DFT results

Task: estimate the r2SCAN+rVV10 result for an unsupported (101) nanosheet comprising 8 cationic layers of orthorhombic Pca21-HfO2 (top and bottom surfaces each with 1 adsorbed HF per 36 Å² cell, polar direction c) (remark: not checked against measurements).
Answer: relaxation of the metal-layer spacing d_7,8 compared with the bulk crystal (first layer on the positive side of the polarization) -7.2 %

Task: estimate the r2SCAN+rVV10 result for polar orthorhombic HfO2 containing Sn on 3.12% of cation sites and uncompensated V_O on 1.56% of O sites (fully relaxed, one Hf31SnO63 special quasirandom structure (SQS), single-domain, x_1 along the long axis and x_3 along P, with P referenced to fluorite).
Answer: frozen-ion piezoelectric constant e33 0.64 C/m2, internal-strain term of e33 -1.94 C/m2 and frozen-ion elastic constant C33 443 GPa

Q: What does transition-state theory on r2SCAN+rVV10 give for the reaction [C4H9O3P]H* + Hf(NMe2)4 → [C4H9O3P]Hf(NMe2)3* + HNMe2 (Hf(NMe2)4 = tetrakis(dimethylamido)hafnium) at a full inhibitor layer of butylphosphonic acid (bound by BuPO3H2 + OH* → PC4H10O3* + H2O; 4.7 per nm²) on a-Ta2O5 with an OH site density of 4.7 sites/nm² (cell footprint 1.27 nm², gas pressure set to 10 Pa) (remark: not checked against measurements; an unconfirmed saddle; one patch of a glass that a learned potential made; the separated products may be too high; the slab has a lower form; with estimated vibrations)?
A: The log10 of the net rate per site in s⁻¹ at 150 °C, ignoring competing reactions is -8.3, the log10 of the net rate per site in s⁻¹ at 250 °C, ignoring competing reactions is -7.5 and the log10 of the net rate per site in s⁻¹ at 350 °C, ignoring competing reactions is -6.9.

Task: estimate the RPBE//r2SCAN+rVV10 result for the reaction Zr* + 2 BBr3(g) → [2 B in Zr's place, with 2 Br adsorbed]* + ZrBr4(g) at a top Zr atom (originally bonded to 6 O) on clean (-111)-oriented slab of monoclinic ZrO2 (surface unit cell of 1.33 nm²) (remark: not checked against measurements).
Answer: ΔE of the conversion reaction -4.00 eV

Q: What does transition-state theory on optB88-vdW//r2SCAN+rVV10 (no better than guessing on published processes) give for the initial uptake of tricarbonyl(cycloheptatriene)molybdenum after the inhibitor 3-hexyne (100 Pa; a full layer wherever it stays) on pair of bare Mo(110) and, as its reference, amorphous SiO2 with 4.1 OH/nm² (p_precursor = 10 Pa) (remark: r2SCAN+rVV10 missed its lab check on sticking probabilities; first steps on ideal surfaces, not a film's selectivity; one patch of a glass that a learned potential made; the limits are for a further step that takes 1 s or no time; the slab has a lower form; this approach missed its lab check on selectivity; uptake on Mo(110) is rough; uptake on SiO2 may be too low)?
A: The log10 uptake-rate ratio, Mo(110) over SiO2, at 150 °C (lower bound) is -26.6, the log10 uptake-rate ratio, Mo(110) over SiO2, at 250 °C (lower bound) is -20.3, the log10 uptake-rate ratio, Mo(110) over SiO2, at 350 °C (lower bound) is -17.5, the upper limit of log10(R_Mo(110)/R_SiO2) for uptake at 150 °C is -22.8, the upper limit of log10(R_Mo(110)/R_SiO2) for uptake at 250 °C is -16.6 and the upper limit of log10(R_Mo(110)/R_SiO2) for uptake at 350 °C is -12.4.

Q: What does binary-encounter-Bethe (BEB) theory on Hartree-Fock orbitals with an ωB97M-V threshold give for gaseous C2H5Cl (name: chloroethane) (remark: not checked against measurements)?
A: The total EI cross section (100 eV) is 8.54 Å², the total EI cross section (200 eV) is 6.68 Å², the total EI cross section (500 eV) is 3.87 Å² and the total EI cross section (1000 eV) is 2.33 Å².

Q: What does r2SCAN with semicore states give for an O atom (bonded to 3 Ga at 1.85 to 1.99 Å) in a-InGaZnO4 obtained at a quenching rate of 270 K ps⁻¹ (quenched, defect-free, sample ID 6) (remark: such values missed their lab check; a learned potential made the glass)?
A: The oxygen-17 quadrupolar coupling C_Q is 3.87 MHz.

Q: What does optB88-vdW//rev-vdW-DF2 give for the Mo2N(001) slab (β phase, Mo/N termination) with Mo(NH3)Cl3 adsorbed (remark: the same calculation in rev-vdW-DF2 missed its lab check; some starts fell apart, so it may be short-lived)?
A: The formation energy ΔEf with respect to solid molybdenum and gaseous HCl, NH3 and H2 is -5.91 eV.